First-principles data

When the reaction O-H* + MoCl5 → O-MoCl4* + HCl at a full inhibitor layer of trimethoxy(propyl)silane (bound by Si(nPr)(OMe)3 + H* → SiC5H13O2* + CH4O; 2.0 per nm²), less one molecule per cell, on a-TiO2 with an OH site density of 4.1 sites/nm² (lateral cell area: 1.46 nm²) is calculated with r2SCAN+rVV10 (remark: one patch of a glass that a learned potential made), the reacting H-Cl distance at the transition state is 1.50 Å, the reacting Mo-O distance at the transition state is 1.90 Å, the reacting O-H distance at the transition state is 1.27 Å and the reacting Mo-Cl distance at the transition state is 2.68 Å.
We ran HSE06 on r2SCAN geometries on an In atom (bonded to 6 O; 3.82 Å from the defect) at interstitial H (charge -1; as H on metal; nearest metals In at 1.8 Å, In at 1.8 Å, In at 3.2 Å, In at 3.3 Å and In at 3.5 Å) in amorphous In-Ga-Zn oxide (In:Ga:Zn = 10:1:1) (remark: such values missed their lab check, which had only other elements; a learned potential made the glass; usually not the lowest form at this charge; includes a lasting rearrangement of the glass) and found that its quadrupole coupling C_Q of ¹¹⁵In is -290 MHz.
When Te substituting for O (Te_O) in monoclinic HfO2 (P2_1/c, monoclinic) (lowest-energy configuration for each charge state) is calculated with DD-r2SCAN (remark: not checked against measurements), the transition level above valence band (+2/0) is 3.28 eV, the pressure coefficient of the transition level's height above the valence band (+2/0) is -4 meV/GPa and the pressure coefficient of the transition level's depth below the conduction band (+2/0) is 12 meV/GPa.
When a Zn atom (bonded to 4 O; 3.45 Å from the defect) at interstitial H (charge -1; as H on metal; nearest metals In at 1.9 Å, In at 2.1 Å, Ga at 3.1 Å, Ga at 3.1 Å and Zn at 3.4 Å) in low-density a-InGaZnO4 model with ρ = 5.24 g·cm⁻³ is calculated with LAK on r2SCAN geometries (remark: such values missed their lab check; a learned potential made the glass; usually not the lowest form at this charge), the quadrupole coupling C_Q of ⁶⁷Zn is -25.3 MHz.
When the aqueous cleavage of the Si-O bond of Si(OH)2F-OH by HF (3 further explicit waters, etchant at 1 mol/L, associative path) is calculated with LC-ωPBE-D3(BJ)/SMD//B3LYP-D4 (remark: this method missed its lab check), the Gibbs energy barrier at 25 °C (largest rise from the reactants or any minimum reached first) is 40.8 kJ/mol and the log10 of the Eyring rate per bond in s⁻¹ (25 °C, 1 mol/L of etchant) is 5.6.
We ran rev-vdW-DF2 on the reaction HCO* → CH* + O* on Ni/Si-terminated NiSi(010) (axes b < a < c) (remark: this method missed its lab check) and found that its activation barrier from the adsorbed reactant is 1.02 eV.
We ran optB88-vdW//r2SCAN+rVV10 on the reaction [C5H13O2Si]* + HfCl4 → Cl* + [C5H13O2Si]HfCl3* at a full inhibitor layer of trimethoxy(propyl)silane (bound by Si(nPr)(OMe)3 + H* → SiC5H13O2* + CH4O; 2.3 per nm²), less one molecule per cell, on monoclinic ZrO2(-111), hydroxylated (4.5 bridging OH per nm²) (lateral cell area: 1.33 nm²) (remark: not checked against measurements; other bonds change too) and found that its reaction energy (from the separated reactants to the adsorbed products) is -0.98 eV.
When the reaction [C6H4N3]* + MoO2Cl2 → Cl* + [C6H4N3]MoO2Cl at a full inhibitor layer of benzotriazole (bound by benzotriazole + OH* → C6H4N3* + H2O; 2.1 per nm²), less one molecule per cell, on a-SiO2 with an OH site density of 4.1 sites/nm² (1.45 nm² supercell, gas pressure 10 Pa) is calculated with transition-state theory on r2SCAN+rVV10 (remark: not checked against measurements; an unconfirmed saddle; one patch of a glass that a learned potential made; the reference layer relaxed to a lower form; the separated products may be too high; the slab has a lower form; with estimated vibrations), the log10 of the net rate per site in s⁻¹, ignoring competing reactions (250 °C) is -7.3, the log10 of the net rate per site in s⁻¹, ignoring competing reactions (400 °C) is -5.8 and the log10 of the net rate per site in s⁻¹, ignoring competing reactions (550 °C) is -4.8.
When Si-O bond cleavage in SiH3-OH by HF2⁻ in aqueous solution (3 extra explicit H2O, [etchant] = 1 M, associative alternative to the lowest pathway found) is calculated with ωB97M-V/SMD//B3LYP-D4 (remark: this method missed its lab check; rough, as a constrained structure stands in for a saddle), the Gibbs energy barrier at 25 °C (largest rise from the reactants or any minimum reached first) is 67.2 kJ/mol.
When vacancy-assisted Cu migration in MoP (P-6m2, hexagonal) (on the P sublattice, in a pair with one P vacancy) is calculated with r2SCAN, the Bader charge of Cu (in the lowest state) is -0.35 e, the magnetic moment of Cu (in the lowest state) is 0.0 μB, the relaxation volume (in the lowest state) is -4.8 Å³, the shortest Cu-Mo distance (in the lowest state) is 2.52 Å and the shortest Cu-P distance (in the lowest state) is 3.11 Å.
We ran r2SCAN+rVV10//rev-vdW-DF2 on SiHF3* dissociation into SiHF2* and F* on the Si-terminated C49-TiSi2(021) surface (a < c < b) (remark: not checked against measurements) and found that its reaction energy (each species adsorbed separately) is -0.50 eV.
When an F atom (in C2H6FSi; bonded to Si, and to Ru of the surface) of reacted SiMe3F (split into C2H6FSi (on Ru) and CH3 (on Ru)) on adsorbate-free Ru(0001) (0.99 nm⁻² coverage) is calculated with r2SCAN ΔSCF on r2SCAN+rVV10 geometries (remark: its lab check passed, but had no case like this; other products may be lower), the core-level F 1s binding energy (from the Fermi level, calibrated to one measured line) is 685.20 eV.
When the F-F pair (F_N–F_N) in wurtzite GaN (P6_3mc, hexagonal) (lowest-energy configuration for each charge state) is calculated with HSE06 (remark: the pair may not be bound; not checked against measurements), the lowest principal value of the elastic dipole (positive if it expands the crystal) (charge +4, Fermi level at the valence band top) is 12.3 eV, the middle principal value of the elastic dipole (positive if it expands the crystal) (charge +4, Fermi level at the valence band top) is 24.1 eV and the highest principal value of the elastic dipole (positive if it expands the crystal) (charge +4, Fermi level at the valence band top) is 25.7 eV.
When Zn-Si co-doped wurtzite AlN with 8.33% Zn and 8.33% Si on the cation sites (film orientation (0001), -2% biaxial strain, Al40Zn4Si4N48 simulation cell, one quasi-random structure) is calculated with r2SCAN+rVV10 (remark: this method missed its lab check), the electromechanical coupling kt² is 3.1 %.
When the reaction H* + H* → H2(g) (recombinative desorption) at two neighbouring rebonded atoms at a step's foot (Si-H and Ge-H) on Si(001)-(2×1):H with rebonded SB steps (4.73 nm² slab cell) is calculated with r2SCAN+rVV10, the zero-point correction to the activation barrier is -0.09 eV and the zero-point correction to the reaction energy (to the separated products) is -0.15 eV.
When Ga substituting for Hf (Ga_Hf) in HfO4Zr (P-1, triclinic) (ordered alloy, elemental reference states for all atomic chemical potentials) is calculated with rev-vdW-DF2 with HSE06 band edges (remark: not checked against measurements), the formation energy with Fermi level in mid gap is 6.12 eV and the most stable charge with Fermi level in mid gap is -1 e.